Computed values

crystal & space group & case & method & remark & result \\
\hline
tetragonal Bi₂CaSr₄O₂ & P4/mmm & - & r²SCAN & - & ρ 5.502 g cm⁻³; nearest-neighbor distance averaged over all atoms 2.668 Å; lattice parameter a 5.073 Å; lattice constant c 9.859 Å; Sr–neighbour distance averaged over the 2 closest atoms 2.575 Å; Ca–neighbour distance averaged over the 2 closest atoms 2.248 Å \\
rhombohedral Mo₄C₃ & R3m & neutral vacant molybdenum site (site 3 of 4), 28-atom cell, Mo-rich & TM & doubtful: it includes the strain energy of another functional's geometry & energy of formation 2.91 eV \\
RuCo2Ni & P-6m2 & Fe substituting for Ru, 1 in 9 & r²SCAN & doubtful & M_tot per cell 43.36 μ_B \\
RhPt2 & I41/amd & (001) surface, 11.6 Å film & r²SCAN & - & mean density of states in a window of roughly ±0.2 eV centred on EF 1.884 states/eV per atom \\
RbO8 & P-1 & - & v2-sregTM & - & mean density of states in a window of roughly ±0.4 eV centred on EF 0.317 states/eV per atom \\
trigonal MoW₂NbTe₈ & P3m1 & neutral antisite molybdenum on the tungsten sublattice (site 1 of 2), 36-atom cell, from the pure elements & SevenNet-0 (machine-learned potential) & doubtful: it includes the strain energy of another functional's geometry & energy of formation -0.52 eV \\
triclinic Zn₆HgTe₇ & P1 & neutral vacant tellurium site (site 2 of 7), 28-atom cell & DSH & - & calculated maximum bandgap in the neighbourhood of the Fermi energy 1.905 eV; calculated energy gap between occupied and unoccupied states 1.905 eV \\
LiRhSe2 & P-3m1 & (10-10) surface, 9.8 Å film & AM05 & doubtful: it includes the strain energy of another functional's geometry & E_surf 0.85 J/m2 \\
trigonal ordered HfSnS₂.₅Se₁.₅ & P3m1 & neutral native hafnium interstitial, 48-atom cell & DFT-LDA & doubtful & M_tot per cell 0.016 μ_B \\
cubic LiCl & F-43m & (110) facet, 3.8 Å film & SCAN+rVV10 & - & ionization energy 8.15 eV \\
cubic PdMoTiZr & F-43m & (110) facet, 6.8 Å film & r²SCAN & - & mean density of states in a window of roughly ±0.2 eV centred on EF 0.925 states/eV per atom \\
Pd5S2 & P-1 & Cu substituting for Pd (10-fold site), 1 in 20 & rev-vdW-DF2 & doubtful: the average over energy may be far from the value at the Fermi level itself, and can even change the other way & mean density of states in a window of roughly ±0.4 eV centred on EF 0.600 states/eV per atom \\
rhombohedral Zn₃RhCa₂ & R-3m & - & r²SCAN & - & mean density of states in a window of roughly ±0.4 eV centred on EF 0.565 states/eV per atom \\
trigonal CdPdLa & P31m & lithium dopant on a palladium site (next to 3 Cd and 6 La), 1 in 9 & r²SCAN & - & lattice parameter a 7.767 Å; lattice constant c 4.161 Å; average distance from the impurity site to the 9 nearest atoms 3.155 Å; relative change in volume per atom 1.036 % \\
monoclinic Ta₂BaS₆ & C2/m & - & HSE & - & average S nearest-neighbor distance 2.334 Å \\
orthorhombic Sn₅In₃ & Pmmm & neutral vacant indium site (next to 2 In and 10 Sn), 32-atom cell, In-rich & DFT-LDA & doubtful & energy of formation 0.26 eV \\